Formula  Symmetry  Case  Functional  Remark  Result  lab value
Au3Zn13  Amm2  neutral gold-on-zinc antisite (Au_Zn) (site 4 of 7), 32-atom supercell, Au-rich conditions  PET-OMat-S (machine-learned potential)  -  formation enthalpy -0.60 eV  -
LaYAuZn  P4mm  neutral interstitial gold (Au_i), cell size N_atoms = 32  vdW-DF2  -  D(E) averaged from about 0.4 eV below to about 0.4 eV above E_F 0.871 states/eV per atom  -
AlY(110) slab  Pm-3m  7.6 Å thick film  LDA  doubtful: it includes the strain energy of another functional's geometry  specific surface energy 1.38 J m-2  -
Al4NPAs2  Pmm2  neutral As vacancy, 32-atom cell  HSE12  -  D(E) averaged from about 0.4 eV below to about 0.4 eV above E_F 0.090 states/eV per atom  -
rhombohedral lithium niobate  R3c  substitutional copper impurity at the lithium site (Cu_Li), 25% Cu doping  optB88-vdW  -  theoretical largest spacing between adjacent energy levels near the Fermi level 1.349 eV; theoretical HOMO-LUMO energy gap ΔE_HL 1.349 eV  undoped LiNbO3 (R3c): optical gap = 3.8 eV (single crystal, approximate, absorption edge at 330 nm)
TiAlNb2C4(010) slab  C2/m  4.6 Å thick film  PBEsol  -  specific surface energy 3.51 J m-2  -
BaAgSi  -  (11-20) film, film thickness ~11 Å, plane indexed on the ordered lattice, Au replacing the outermost Ag atoms  vdW-DF3-opt1  -  work function φ 3.41 eV  -
cadmium tin arsenide (CdSnAs2)  P-4m2  neutral cadmium vacancy (V_Cd), cell size N_atoms = 32  HSEsol  doubtful  theoretical HOMO-LUMO energy gap ΔE_HL 0.106 eV  -
Zr2NiZn3  P6_3/mmc  substitutional tungsten impurity at the zirconium site (W_Zr), 1 in every 12 substituted  r²SCAN+SOC  -  substitutional energy 1.58 eV  -
MgCu2SiSe4  Pmn2_1  substitutional cobalt impurity at the copper site (Co_Cu), 1 in every 8 substituted  HSE06  -  substitutional energy 0.04 eV  -
Mg3LaRh8  Cm  neutral magnesium-on-rhodium antisite (Mg_Rh) (site 4 of 4), 36-atom supercell, referenced to the pure elements  r2SCAN  -  formation enthalpy -0.25 eV  -
MgY2Sc  P4mm  neutral yttrium vacancy (V_Y) (next to 4 Sc and 8 Y), 32-atom supercell, referenced to the pure elements  r2SCAN  -  formation enthalpy 2.30 eV  -
alpha-B  R-3m  O substituting for B (7-fold site), 1 in 48  DD-r²SCANH  -  theoretical largest spacing between adjacent energy levels near the Fermi level 0.813 eV; theoretical HOMO-LUMO energy gap ΔE_HL 0.813 eV; total magnetization of the cell 0.996 μB; largest on-site spin moment 0.217 μB  undoped B (phase not stated): band gap = 1.6 eV (298 K, indirect)
ZnCu4NiSe8  R3m  -  WC  doubtful: it includes the strain energy of another functional's geometry  heat of formation -0.04 eV atom⁻¹  -
Rh5CoAl4  -  (110) film, thickness t ≈ 8 Å  r2SCAN  -  D(E) averaged from about 0.2 eV below to about 0.2 eV above E_F 0.530 states/eV per atom; spin polarization near the Fermi level -17.31 %; largest on-site spin moment 2.304 μB  -
KTlCdSnTe4(010) slab  I222  4.2 Å thick film  r²SCAN+SOC  -  specific surface energy 0.21 J m-2  -
MgCu4Sn-type MgYNi4  -  neutral magnesium vacancy (V_Mg), 24-atom supercell, referenced to the pure elements  mBEEF  doubtful: it includes the strain energy of another functional's geometry  formation enthalpy 1.40 eV  -
Mg3MnO4  I4/mmm  -  PBEsol  not the ground state  stiffness matrix element C13 104.3 GPa; stiffness matrix element C33 260.1 GPa; stiffness matrix element C44 116.9 GPa; largest on-site spin moment 4.186 μB; Voigt-Reuss-Hill Poisson ratio ν_VRH 0.227; polycrystalline P-wave velocity 8.310 km/s  -
WSnS2Te2  Cm  -  optB88-vdW  -  D(E) averaged from about 0.2 eV below to about 0.2 eV above E_F 0.359 states/eV per atom  -
Ba2Ta2O7  Cmcm  K substituting for Ba (12-fold site), 1 in 8  HSE06  -  theoretical HOMO-LUMO energy gap ΔE_HL 0.000 eV  -
Ca2Ag4Zn3Al  P-4m2  neutral silver vacancy (V_Ag) (site 2 of 3), cell size N_atoms = 30  mTASK  doubtful  D(E) averaged from about 0.4 eV below to about 0.4 eV above E_F 0.350 states/eV per atom  -
Pb3CdS2Se2  R-3m  (10-10) surface, 3.6 Å film  HSE06  -  ionization potential (IP) 4.79 eV  -
Ca2Pt3InAl4  P-4m2  neutral platinum vacancy (V_Pt) (5-fold site), cell size N_atoms = 30  HSE06  -  D(E) averaged from about 0.4 eV below to about 0.4 eV above E_F 0.401 states/eV per atom  -
AlGaSe3  Cc  -  DSH  -  theoretical VBM–CBM gap 3.57 eV  -
TiPt2SSe5  P3m1  neutral Se vacancy (site 2 of 5), 36-atom cell  rVV10  -  D(E) averaged from about 0.4 eV below to about 0.4 eV above E_F 0.368 states/eV per atom  -
W4Ru3Co  Fmmm  -  LDA  -  D(E) averaged from about 0.4 eV below to about 0.4 eV above E_F 0.905 states/eV per atom  -
SrZrPt2(110) slab  P4/mmm  9.6 Å thick film  r²SCAN+SOC  -  work function φ 2.98 eV  -
Li4SrBi2  R-3m  (11-20) surface, 11.9 Å film  PET-MAD-S 1.6 (machine-learned potential)  -  specific surface energy 0.67 J m-2  -
Au2AgIn2Sn  P-4m2  Ni substituting for Au, 1 in 8  HSE06  -  D(E) averaged from about 0.4 eV below to about 0.4 eV above E_F 0.327 states/eV per atom  -
Ba3CaFe2O9  P-3m1  neutral calcium-on-barium antisite (Ca_Ba) (site 1 of 2), cell size N_atoms = 30  PBEsol+U  -  total magnetization of the cell 0.001 μB; largest on-site spin moment 3.099 μB  -
Ta2Mo(110) slab  I4/mmm  9.1 Å thick film  rMS-RPBEl  doubtful: it includes the strain energy of another functional's geometry  specific surface energy 2.63 J m-2  -
Mg7In  Fm-3m  Ga substituting for In, 1 in 8  PBEsol  -  substitutional energy 0.12 eV  -